DFT results

compound, symmetry, functional, magnetisation μ0M [T], Fermi-level spin polarization [%]
intermetallic YbHfRh2, No. 123, r²SCAN, 0.056, -66